crystal	symmetry	theory	remark	result
CrRu5	Cm, no. 8	DFT (r2SCAN)	-	elastic stiffness constant C44 175 GPa; elastic stiffness constant C55 181 GPa; elastic stiffness constant C66 167 GPa; elastic stiffness constant C15 -16.6 GPa; elastic stiffness constant C25 9.6 GPa; elastic stiffness constant C35 4.4 GPa
Au2InAlTe4	I-4, no. 82	r2SCAN+rVV10	-	elastic stiffness constant C16 -0.3 GPa
CaBi2O4	Fdd2, no. 43	DFT (r2SCAN)	-	elastic stiffness constant C44 35.8 GPa; elastic stiffness constant C55 40.1 GPa; elastic stiffness constant C66 11.0 GPa
Ba3PtO6	C2/m	DFT (r2SCAN)	elastically unstable	elastic stiffness constant C44 33.6 GPa; elastic stiffness constant C55 44.0 GPa; elastic stiffness constant C66 3.8 GPa; elastic stiffness constant C15 13.6 GPa; elastic stiffness constant C25 -14.1 GPa; elastic stiffness constant C35 -15.5 GPa
C24H20Mn3N10O10	P-1, no. 2	r2SCAN+rVV10	-	elastic stiffness constant C44 8.0 GPa; elastic stiffness constant C55 10.2 GPa; elastic stiffness constant C66 7.2 GPa; elastic stiffness constant C14 -0.6 GPa; elastic stiffness constant C15 -1.0 GPa; elastic stiffness constant C16 2.1 GPa
SrP4	P21/c, no. 14	r2SCAN+rVV10	-	elastic stiffness constant C44 31.7 GPa; elastic stiffness constant C55 16.5 GPa; elastic stiffness constant C66 25.2 GPa; elastic stiffness constant C15 -3.2 GPa; elastic stiffness constant C25 -1.7 GPa; elastic stiffness constant C35 -14.7 GPa
TlSbP2Se6	P21, no. 4	r2SCAN+rVV10	-	elastic stiffness constant C11 37.7 GPa; elastic stiffness constant C12 15.7 GPa; elastic stiffness constant C13 15.2 GPa; elastic stiffness constant C22 24.1 GPa; elastic stiffness constant C23 19.1 GPa; elastic stiffness constant C33 33.2 GPa
ScRu4Ga3	Pmmm, no. 47	DFT (r2SCAN)	-	elastic stiffness constant C11 302 GPa; elastic stiffness constant C12 142 GPa; elastic stiffness constant C13 141 GPa; elastic stiffness constant C22 329 GPa; elastic stiffness constant C23 131 GPa; elastic stiffness constant C33 329 GPa